Computed values

amorphous In-Ga-Zn oxide (In:Ga:Zn = 2:2:1), O atom (neighbours Zn at 1.89 Å (which has 4 O), In at 2.05 Å (5 O), In at 2.07 Å (6 O)), defect-free, quenched sample 2 / HSE06 ΔSCF on r2SCAN geometries (remark: not checked against measurements; a learned potential made the glass) / O 1s core-level shift (CLS) from the mean O binding energy in the pristine film -0.76 eV
TiN(111) covered by 2/3 ML O + 1/3 ML OH, both on the N sites that continue the bulk lattice, O atom (bonded to C and Hf; accepting an H bond from O; one of 4 alike) of intact adsorbed Hf(OMe)4, θ = 1.08 nm⁻² / PBEsol ΔSCF on r2SCAN+rVV10 geometries (remark: not checked against measurements; an idealized termination; the hole is probably overscreened in this small cell) / core-level O 1s binding-energy shift (relative to O bonded to C and Hf in gaseous Hf(OMe)4, after adding the adsorbate-free surface's work function) -0.68 eV
amorphous HfO2 with 6.7 OH per nm², O atom (in CH2O; bonded to C, and to 2 Hf of the surface) of reacted HCHO (turned into CH3O2 (with OH from the slab, on Hf)), coverage 0.84 per nm² / HSE06 ΔSCF on r2SCAN+rVV10 geometries (remark: not checked against measurements; one small patch, and a learned potential made the glass; other products may be lower) / O 1s core-electron binding energy shift (ΔCEBE) relative to O bound to C in an isolated HCHO molecule -3.69 eV
monoclinic ZrO2, palladium dopant on a zirconium site (Pd_Zr), charge -2, atom: O with 3 Zr at 2.04 to 2.17 Å, 3.1 Å from the defect / r2SCAN ΔSCF (remark: such values missed their lab check) / O 1s binding energy shift with respect to the corresponding site in the pristine bulk -1.07 eV / O 1s core-level shift with respect to the site-averaged pristine bulk value -0.84 eV / initial-state O 1s binding-energy shift with respect to the corresponding site in the pristine crystal -1.00 eV / final-state term of the O 1s CLS (referenced to the equivalent site in the defect-free bulk) -0.07 eV
silanol-terminated SiO2 (α-cristobalite, (101) face) with 4.9 single ≡Si–OH sites per nm², O atom (in C4H11OSi; bonded to C and Si; accepting 2 H bonds from O) of the adsorbed product of the step O-H* + SiMe3(OEt) → O-SiMe2(OEt)* + CH4, θ = 0.61 nm⁻² / r2SCAN ΔSCF on r2SCAN+rVV10 geometries (remark: not checked against measurements; the product may have lower forms) / core-level O 1s binding-energy shift (relative to O bonded to C and Si in gaseous SiMe3(OEt)) 0.98 eV / initial-state part of the O 1s shift (relative to O bonded to C and Si in gaseous SiMe3(OEt)) 1.82 eV / final-state (screening) part of the O 1s shift (relative to O bonded to C and Si in gaseous SiMe3(OEt)) -0.84 eV
amorphous InGaZnO4, O atom (neighbours Ga at 1.85 Å (which has 4 O), Zn at 2.05 Å (5 O), Zn at 2.12 Å (5 O), In at 2.19 Å (5 O); 3.77 Å from the defect) at interstitial H (charge -1; as H on metal; nearest metals Zn at 1.6 Å, In at 1.9 Å, Zn at 2.6 Å, Ga at 3.0 Å and In at 3.3 Å) / r2SCAN ΔSCF (remark: not checked against measurements; a learned potential made the glass; usually not the lowest form at this charge; without the cell's charged background, about 0.2 eV higher per unit of positive charge) / O 1s core-level shift (CLS) from the mean O binding energy in the pristine film -0.04 eV
amorphous In-Ga-Zn oxide (In:Ga:Zn = 4:1:1), random atom, defect-free / r2SCAN ΔSCF (remark: not checked against measurements; a learned potential made the glass) / average O 1s chemical shift from the mean oxygen binding energy in the defect-free film (32 sites) 0.02 eV / shift in O 1s core-electron binding energy (ΔCEBE) from the O average of the film without defects, minimum of 32 sites -0.48 eV / E_b(O 1s, highest of 32 sites) − E_b(O 1s, defect-free film mean) 0.86 eV / 1-sigma scatter of the oxygen 1s core-electron binding energy shift (ΔCEBE) across 32 sites 0.33 eV / relative O 1s binding energy (O mean in the defect-free film set to zero), mean across the 7 sites with 2 In + 1 Ga coordination 0.00 eV / average O 1s chemical shift for oxygen bonded to 2 In, 1 Ga and 1 Zn (3 sites, relative to the mean oxygen binding energy in the defect-free film) 0.34 eV
O-precovered Ru(0001) (0.25 ML, hcp sites, 2×2), O atom (in OS; bonded to S, and to Ru of the surface) of reacted SOCl2 (split into OS (on Ru) and 2 × Cl (on Ru)), θ = 0.99 nm⁻² / PBEsol ΔSCF on r2SCAN+rVV10 geometries (remark: not checked against measurements; other products may be lower) / O 1s XPS chemical shift referenced to O bonded to S in the free SOCl2 molecule after addition of the adsorbate-free surface's work function -3.75 eV